Ca₃GaSn₁₂ (space group #123) | DFT-r2SCAN | permittivity at 633 nm (ε1): -34 | permittivity at 633 nm (ε2): 21
TaMo₄ (space group #139) | DFT-r2SCAN | permittivity at 633 nm (ε1): -1.4 | permittivity at 633 nm (ε2): 30